Simulation summary

SiOCH model surface of methylated a-SiO$_2$ (2.8 Si-CH$_3$/nm², 1.4 OH/nm²), reaction O-H* + Ru(EtCp)(dmpd) → O-Ru(dmpd)* + EtCpH (Ru(EtCp)(dmpd) = (2,4-dimethylpentadienyl)(ethylcyclopentadienyl)ruthenium), in-plane cell area 1.45 nm², pressure of the gas 10 Pa / transition-state theory on optB88-vdW//r²SCAN+rVV10 (remark: r2SCAN+rVV10 missed its lab check on sticking probabilities; one patch of a glass that a learned potential made; the product can fall back, so it assumes a further step that takes 1 s; the slab may have a lower form; with estimated vibrations) / log10(r$_{net}$ / s⁻¹) per site at 150 °C, competing reactions neglected: -12.4 / log10(r$_{net}$ / s⁻¹) per site at 250 °C, competing reactions neglected: -12.8 / log10(r$_{net}$ / s⁻¹) per site at 350 °C, competing reactions neglected: -12.4 / log10(r$_{net}$ / s⁻¹) per site at 450 °C, competing reactions neglected: -10.8
Ru(0001) (clean surface), reaction Ru(dmbd)(CO)3 → C9H9O3Ru* + H* (by C-H scission; Ru(dmbd)(CO)3 = tricarbonyl(2,3-dimethylbutadiene)ruthenium) at a full inhibitor layer of 3-hexyne (bound by hexyne → C6H9* + ½ H2; 3.2 per nm²), less one molecule per cell,, in-plane cell area 1.57 nm², pressure of the gas 10 Pa / transition-state theory on r²SCAN+rVV10 (remark: not checked against measurements; a product has no bond to the surface, and might desorb; assumes that the H is carried off; with estimated vibrations) / log10(r$_{net}$ / s⁻¹) per site at 150 °C, competing reactions neglected: -11.5 / log10(r$_{net}$ / s⁻¹) per site at 250 °C, competing reactions neglected: -9.9 / log10(r$_{net}$ / s⁻¹) per site at 350 °C, competing reactions neglected: -8.7
W(110) (clean surface), reaction Hf(NMe2)4 → C8H23HfN4* + H* (by C-H scission; Hf(NMe2)4 = tetrakis(dimethylamido)hafnium) at a full inhibitor layer of butanal (bound by butanal → C4H7O* + ½ H2; 4.0 per nm²), in-plane cell area 1.48 nm², pressure of the gas 10 Pa / transition-state theory on r²SCAN+rVV10 (remark: not checked against measurements; a product has no bond to the surface, and might desorb; an unconfirmed saddle; assumes that the H is carried off; with estimated vibrations) / log10(r$_{net}$ / s⁻¹) per site at 150 °C, competing reactions neglected: -13.7 / log10(r$_{net}$ / s⁻¹) per site at 250 °C, competing reactions neglected: -12.4 / log10(r$_{net}$ / s⁻¹) per site at 350 °C, competing reactions neglected: -11.4
a-Si$_3$N$_4$ slab terminated by NH$_2$ (4.3 nm⁻²) and NH (4.3 nm⁻²), reaction Mo(CO)6 → MoC6O6(NH2)* (in which the surface's Si-N bond parts, with what it took from the surface in brackets) at a full inhibitor layer of methanesulfonic acid (bound by MeSO3H + NH2* → CH3SO3* + NH3; 3.4 per nm²), in-plane cell area 1.16 nm², pressure of the gas 10 Pa / transition-state theory on rev-vdW-DF2//r²SCAN+rVV10 (remark: not checked against measurements; an unconfirmed saddle; its edge-sharing tetrahedra may be unusually reactive; one patch of a glass that a learned potential made; the product can fall back, so it assumes a further step that takes 1 s; the slab has a lower form; with estimated vibrations) / log10(r$_{net}$ / s⁻¹) per site at 150 °C, competing reactions neglected: -24.0 / log10(r$_{net}$ / s⁻¹) per site at 250 °C, competing reactions neglected: -19.7 / log10(r$_{net}$ / s⁻¹) per site at 350 °C, competing reactions neglected: -18.4
amorphous HfO$_2$ surface with an OH density of 6.7 nm⁻², reaction O-H* + HfI4 → O-HfI3* + HI at a full inhibitor layer of acetylacetone (enol) (bound by Hacac + OH* → C5H7O2* + H2O; 3.3 per nm²), in-plane cell area 1.19 nm², pressure of the gas 10 Pa / transition-state theory on r²SCAN+rVV10 (remark: not checked against measurements; a surface atom is drawn up, over an unknown barrier; an unconfirmed saddle; one patch of a glass that a learned potential made; with estimated vibrations) / log10(r$_{net}$ / s⁻¹) per site at 150 °C, competing reactions neglected: -9.0 / log10(r$_{net}$ / s⁻¹) per site at 250 °C, competing reactions neglected: -7.6 / log10(r$_{net}$ / s⁻¹) per site at 350 °C, competing reactions neglected: -6.6